DFT results

tetragonal AgNa15Rb8Sb8Se32 (I-4); r²SCAN; maximum eigenvalue of the hole effective-mass tensor: 6.99 m0; energy separation between the highest and second-highest valence bands at the VBM k-point: 0.38 eV; closest approach in energy of the top valence band to the next lower band around the VBM: 0.38 eV; energy separation between the VBM and the opposite-spin valence band edge: 0.00 eV